{"compound": "In3BiS6", "space_group": "No. 11", "method": "phonons at Γ and the response to a field (r2SCAN+rVV10)", "static relative permittivity supplied to AMSET": 43.4, "effective polar-optical-phonon (POP) energy [meV]": 23}
{"compound": "In11Ni6La5", "space_group": "No. 65", "method": "r²SCAN", "cell volume per atom [Å3/atom]": 22}
{"compound": "WAs14O24", "space_group": "No. 1", "system": "(01-1)-oriented surface", "method": "r²SCAN", "surface energy σ [J/m²]": 0.1}
{"compound": "vanadium(II) fluoride (VF2)", "space_group": "No. 136", "method": "r2SCAN+rVV10", "mass per unit volume [g/cm³]": 4.02, "energy relative to the most stable decomposition products [meV per atom]": -114, "cohesive energy of the solid [eV per atom]": 5.28, "lab value": "density = 3960 kg/m³, or 3.96 g/cm³ (tetragonal)"}
{"compound": "Nb5SnSe8", "space_group": "No. 12", "method": "r²SCAN", "mass per unit volume [g/cm³]": 6.87, "energy relative to the most stable decomposition products [meV per atom]": 115, "cohesive energy of the solid [eV per atom]": 4.83, "density of states at the Fermi level [per eV per atom]": 0.37}
{"compound": "NdLiCl4", "space_group": "No. 88", "method": "r2SCAN+rVV10", "cell volume per atom [Å3/atom]": 24}
{"compound": "Ni3Hf3Sb4", "space_group": "No. 220", "method": "r²SCAN", "remark": "without LO-TO splitting", "highest optical phonon frequency at Γ [cm⁻¹]": 283}
{"compound": "manganese aluminate (MnAl2O4)", "space_group": "No. 74", "system": "(110)-oriented surface", "method": "r²SCAN", "surface energy σ [J/m²]": 1.1}